First-principles data

compound	symmetry	system	method	remark	result
vacancy-ordered double perovskite K2TiCl6	Fm-3m	+1.6% uniaxial strain along [110], other dimensions held	GGA-PBEsol	doubtful	CBM effective mass 2.19 mₑ
mitrofanovite Pt₃Te₄	-	-	rev-vdW-DF2	-	D(E) averaged from about 0.2 eV below to about 0.2 eV above E_F 0.334 states/eV per atom